Computed values

Calculations on orthorhombic Cu2SiTe3 (Imm2) with DFT-HSE06 yield a heat of formation of -0.2 eV/atom.
With DFT-PBEsol, we obtain for orthorhombic lanthanum tungsten oxide LaWO4 (Cmmm) an electronic density of states near the Fermi level (within about 0.2 eV) of 0.386 states/eV per atom, a shear modulus (VRH average) of 49.93 GPa, a Hill Young's modulus E_H of 136.7 GPa, a ν (Hill average) of 0.369, a v_L (polycrystal) of 5.656 km s⁻¹ and a polycrystalline shear wave velocity of 2.580 km s⁻¹.
With DFT-PBEsol, we obtain for rhombohedral zinc telluride ZnTe (R3m) a B_0 of 50 GPa. Experimentally, ZnTe (cubic ZnS type, F-43m) has a bulk modulus of 51 GPa (mean cation polyhedral modulus, equals crystal's by symmetry).
Calculations on monoclinic GaIrCaSrO6 (Cm) (ε_[001] = -1%, uniaxial) with DFT-r2SCAN yield a volume per atom of 12 Å³ per atom.
Calculations on rhombohedral Sc2SbPO6 (R3m) with DFT-HSE06 yield a volume per atom of 15 Å³ per atom.
Calculations on cubic intermetallic Nb6AlPb (Pm-3) with DFT-r2SCAN yield a volume per atom of 18 Å³ per atom.
Calculations on trigonal V2SnS5Te (P3m1) with r2SCAN+D3(BJ) yield a volume per atom of 20 Å³ per atom.
Calculations on BeZnSeTe (Ima2) with DFT-PBEsol yield a heat of formation of -0.5 eV/atom.
With AM05+U, we obtain for trigonal MnAs2O6 (P-31m) (magnetic moments in a 120° spiral) a largest local magnetic moment (spin contribution) of 4.666 μ_B and an energy relative to the ferromagnetically initialized state of -3.509 meV per Mn atom.
Calculations on C6H6N4O2 (P-1) with r2SCAN+D3(BJ) (remark: doubtful) yield an electron effective mass m* of 2.65 m_0.
Calculations on Mo2IrO6 (P-3m1) (at 2.5 GPa) with DFT-PBEsol (remark: not the ground state) yield an electronic density of states near the Fermi level (within about 0.2 eV) of 0.343 states/eV per atom, a spin polarisation of the electronic states near the Fermi level of -47.58 % and a largest local magnetic moment (spin contribution) of 1.277 μ_B.
Calculations on monoclinic C6HBr2N3O6 (C2) with HSE06+D3 (remark: doubtful) yield a directionally averaged hole effective mass (harmonic mean) of 4.131 m_0.
Calculations on orthorhombic lead tin sulfide Pb2SnS3 (Amm2) with r2SCAN+rVV10 yield a volume per atom of 25 Å³ per atom.
Calculations on rhombohedral SnSTe (R-3m) with HSE03+SOC yield an electronic density of states near the Fermi level (within about 0.2 eV) of 0.198 states/eV per atom.
With rVV10, we obtain for triclinic C20H16Br2 (P-1) (at 3 gigapascals) an electron effective mass m* of 1.25 m_0.
With HSE06+D3, we obtain for rhombohedral ScSiSe3 (R-3) ((0001) in-plane biaxial strain of +1.5%) a computed minimum direct band gap of 2.226 eV, a strain energy of 4.040 meV atom⁻¹ and an average in-plane normal stress (+ tensile, − compressive) of 1.752 GPa.
Calculations on tetragonal intermetallic Ti2CrPt9 (P4/mmm) ((110)-plane biaxial strain: -3%, cell clamped out of plane) with DFT-r2SCAN yield an electronic density of states near the Fermi level (within about 0.4 eV) of 0.587 states/eV per atom, a spin polarisation of the electronic states near the Fermi level of 38.49 % and a largest local magnetic moment (spin contribution) of 3.338 μ_B.
Calculations on triclinic C10H7N3 (P-1) with DFT (LDA) (remark: doubtful: it includes the strain energy of another functional's geometry) yield a heat of formation of 0.0 eV/atom.
Calculations on orthorhombic calcium magnesium titanium oxide CaMgTi4O8 (Amm2) with BEEF-vdW yield a computed electronic band gap of 0.0 eV.
With DFT (LDA), we obtain for Ni2BrCl3 (P-1) (P-1 order with 50% unlike pairs) (remark: doubtful: it includes the strain energy of another functional's geometry) a heat of formation of -0.6 eV/atom.
Calculations on YNi2Mg3 (P6/mmm) with DFT-r2SCAN yield an electronic density of states near the Fermi level (within about 0.2 eV) of 0.592 states/eV per atom.
Calculations on tetragonal intermetallic Ti5Co4Pt (P4/mmm) with EAM (force field) (remark: doubtful: it relaxed to a cell whose proportions differ from the given one's by over 8%; without LO-TO splitting) yield a highest Γ-point phonon frequency of 298 cm-1.
Calculations on monoclinic C4H6 (C2/m) with r2SCAN+D3(BJ) (remark: doubtful) yield a volume per atom of 9 Å³ per atom.
Calculations on Rb2LiCdF6 (Fm-3m) (-1% biaxial strain in the (001) plane) with optB88-vdW yield a volume per atom of 15 Å³ per atom.